Calculated properties

YbFe4Ge2 (P42/mnm); r²SCAN; unscreened plasma frequency 3.51 eV; root-mean-square Fermi velocity 3.31 ×10⁵ m/s; product of electrical resistivity ρ and carrier mean free path λ 15.6 ×10⁻¹⁶ Ω m²; plasma frequency along the direction where it is lowest 3.28 eV; largest principal value of ω_p 3.92 eV; ρ_0λ along the best axis 11.8 ×10⁻¹⁶ Ω m²
AgMn4Se8 (F-43m); r²SCAN; unscreened plasma frequency 2.15 eV; root-mean-square Fermi velocity 3.11 ×10⁵ m/s; product of electrical resistivity ρ and carrier mean free path λ 35.9 ×10⁻¹⁶ Ω m²; transport spin polarisation 100 %
UPt (Cmcm); r²SCAN; unscreened plasma frequency 3.24 eV; root-mean-square Fermi velocity 2.91 ×10⁵ m/s; product of electrical resistivity ρ and carrier mean free path λ 15.1 ×10⁻¹⁶ Ω m²; plasma frequency along the direction where it is lowest 2.38 eV; largest principal value of ω_p 3.90 eV; ρ_0λ along the best axis 10.7 ×10⁻¹⁶ Ω m²
Y2Ga7 (P-3m1); r²SCAN; unscreened plasma frequency 4.78 eV; root-mean-square Fermi velocity 7.53 ×10⁵ m/s; product of electrical resistivity ρ and carrier mean free path λ 17.7 ×10⁻¹⁶ Ω m²; plasma frequency along the direction where it is lowest 4.08 eV; largest principal value of ω_p 5.10 eV; ρ_0λ along the best axis 15.3 ×10⁻¹⁶ Ω m²
TbRuB2 (Pnma); r²SCAN; unscreened plasma frequency 2.27 eV; root-mean-square Fermi velocity 1.91 ×10⁵ m/s; product of electrical resistivity ρ and carrier mean free path λ 20.4 ×10⁻¹⁶ Ω m²; plasma frequency along the direction where it is lowest 2.17 eV; largest principal value of ω_p 2.35 eV; ρ_0λ along the best axis 19.4 ×10⁻¹⁶ Ω m²
In2BiTe (Cmcm); r2SCAN+rVV10; unscreened plasma frequency 3.75 eV; root-mean-square Fermi velocity 8.19 ×10⁵ m/s; product of electrical resistivity ρ and carrier mean free path λ 30.6 ×10⁻¹⁶ Ω m²; plasma frequency along the direction where it is lowest 2.56 eV; largest principal value of ω_p 5.10 eV; ρ_0λ along the best axis 19.0 ×10⁻¹⁶ Ω m²
Sr2ZnSbO6 (I4/m); r²SCAN; unscreened plasma frequency 2.13 eV; root-mean-square Fermi velocity 2.02 ×10⁵ m/s; product of electrical resistivity ρ and carrier mean free path λ 23.2 ×10⁻¹⁶ Ω m²; plasma frequency along the direction where it is lowest 2.11 eV; largest principal value of ω_p 2.17 eV; ρ_0λ along the best axis 22.0 ×10⁻¹⁶ Ω m²
Y4Pt3Ag (R-3m); r²SCAN; unscreened plasma frequency 5.04 eV; root-mean-square Fermi velocity 5.93 ×10⁵ m/s; product of electrical resistivity ρ and carrier mean free path λ 12.1 ×10⁻¹⁶ Ω m²; plasma frequency along the direction where it is lowest 4.80 eV; largest principal value of ω_p 5.15 eV; ρ_0λ along the best axis 11.5 ×10⁻¹⁶ Ω m²
Co4Ni8Pt (C2/m); r²SCAN; unscreened plasma frequency 5.24 eV; root-mean-square Fermi velocity 3.47 ×10⁵ m/s; product of electrical resistivity ρ and carrier mean free path λ 9.77 ×10⁻¹⁶ Ω m²; plasma frequency along the direction where it is lowest 5.02 eV; largest principal value of ω_p 5.51 eV; ρ_0λ along the best axis 9.06 ×10⁻¹⁶ Ω m²
Hf5Si3N (P63/mcm); r²SCAN; unscreened plasma frequency 2.80 eV; root-mean-square Fermi velocity 4.08 ×10⁵ m/s; product of electrical resistivity ρ and carrier mean free path λ 26.6 ×10⁻¹⁶ Ω m²; plasma frequency along the direction where it is lowest 2.39 eV; largest principal value of ω_p 3.48 eV; ρ_0λ along the best axis 18.2 ×10⁻¹⁶ Ω m²
Ca2Ni3PdSb4 (P-4m2); r²SCAN; unscreened plasma frequency 4.01 eV; root-mean-square Fermi velocity 4.91 ×10⁵ m/s; product of electrical resistivity ρ and carrier mean free path λ 16.4 ×10⁻¹⁶ Ω m²; plasma frequency along the direction where it is lowest 3.54 eV; largest principal value of ω_p 4.23 eV; ρ_0λ along the best axis 14.6 ×10⁻¹⁶ Ω m²
MnRu (Pm-3m); r²SCAN; unscreened plasma frequency 6.30 eV; root-mean-square Fermi velocity 6.49 ×10⁵ m/s; product of electrical resistivity ρ and carrier mean free path λ 8.36 ×10⁻¹⁶ Ω m²; transport spin polarisation 57 %